Simulation summary

Task: estimate the PBE0-D3(BJ)//ωB97X-D3(BJ) result for the gas-phase dissociative electron attachment e⁻ + EtCOOH → CH3CH2CO2 + H⁻ (parent molecule: propionic acid) (remark: not checked against measurements).
Answer: thermochemical threshold energy at 0 K 3.86 eV

Q: What does B2GP-PLYP-D3(BJ)//ωB97X-D3(BJ) give for the gas-phase dissociative electron attachment e⁻ + Nb(NMe2)5 → Nb(NMe2)4⁻ + NMe2 (remark: not checked against measurements; a ground state's spin is unsure)?
A: The thermochemical threshold energy at 0 K is 2.71 eV.